Calculated properties

interstitial H near the interface of monoclinic HfO2(001) on amorphous SiO2 (0.5 Å into the amorphous SiO2 from interface 1, bonded to 1 O at charge +1, bonded to 2 Hf at charge -1) was studied in TASK (remark: one site in one model; its depth differs with its charge; the same calculation in HSE06 missed its lab check), where its CTL (+1/-1) relative to the m-HfO2 VBM equals 3.76 eV.